First-principles data

With r²SCAN-D4//ωB97X-D3(BJ), we obtain for the gas-phase adduct of IrCl(CO)3 with H2O2 preceding protonolysis to Ir(OOH)(CO)3 and HCl (singlet) (remark: not checked against measurements) a relative enthalpy at 298 K (vs. separated reactants) of -23.8 kJ mol⁻¹.
With PBE0-D3(BJ)//ωB97X-D3(BJ), we obtain for the reactant complex of the gas-phase abstraction Ti(N(CH3)2)3Cp + CH3 → Ti(CH3NCH2)(N(CH3)2)2Cp + CH4 (doublet) (remark: not checked against measurements) a relative enthalpy at 298 K (vs. separated reactants) of -7.6 kJ mol⁻¹.
Calculations on the product complex of the gas-phase ligand exchange RuF5 + Al(CH3)2Cl → RuClF4 + Al(CH3)2F (quartet) with PBE0-D3(BJ)//ωB97X-D3(BJ) (remark: not checked against measurements) yield a relative enthalpy at 298 K (vs. separated reactants) of -213.1 kJ mol⁻¹.
Calculations on the product complex of the gas-phase ligand exchange Hf(N(CH3)2)4 + SiH2Cl2 → Hf(N(CH3)2)3Cl + SiH2ClN(CH3)2 (singlet) with r²SCAN-D4//ωB97X-D3(BJ) (remark: not checked against measurements) yield a relative enthalpy at 298 K (vs. separated reactants) of -131.7 kJ mol⁻¹.
Calculations on the reactant complex of the gas-phase abstraction Rh(Me-amd)(CO)2 + O → Rh(CH3NC(CH2)NCH3)(CO)2 + OH (triplet; Me-amd: N,N'-dimethylacetamidinate) with PBE0-D3(BJ)//ωB97X-D3(BJ) (remark: not checked against measurements) yield a relative enthalpy at 298 K (vs. separated reactants) of -97.7 kJ mol⁻¹.
With PW6B95-D3(BJ)//ωB97X-D3(BJ), we obtain for the exit-channel complex of the gas-phase HfH(CH3O)3 + AlH3 → HfH2(CH3O)2 + AlH2(CH3O) ligand exchange (singlet) (remark: not checked against measurements) a relative enthalpy at 298 K (vs. separated reactants) of -146.0 kJ mol⁻¹.
With ωB97M-V//ωB97X-D3(BJ), we obtain for the reactant complex of the gas-phase ligand exchange Ru(MeCp)2 + Al(CH3)3 → Ru(MeCp)(CH3) + Al(MeCp)(CH3)2 (singlet) (remark: not checked against measurements) a relative enthalpy at 298 K (vs. separated reactants) of -28.1 kJ mol⁻¹.
Calculations on the reactant complex of the gas-phase protolysis Rh(hfac)(CO)2 + (CH3)3CNH2 → Rh((CH3)3CNH)(CO)2 + Hhfac (singlet; Hhfac: hexafluoroacetylacetone (enol), hfac: hexafluoroacetylacetonate) with PBE0-D3(BJ)//ωB97X-D3(BJ) (remark: not checked against measurements) yield a relative enthalpy at 298 K (vs. separated reactants) of -44.4 kJ mol⁻¹.